Calculated properties

* hexagonal Ni6HfGe4 (space group P-6m2, #187), neutral vacant Ni site (11-fold site), 33-atom supercell: DFT (r2SCAN) DOS near EF (about ±0.4 eV) 0.493 states/eV per atom